Calculated properties

Compound	Method	Remark	Schottky barrier height for electrons [eV]	Schottky barrier height for holes [eV]
TaRu (101) on top of SrBi2O4 (100)	r2SCAN+rVV10 with HSE06 band edges	this method failed a lab check: a barrier's change between two metals on one substrate	0.513	3.02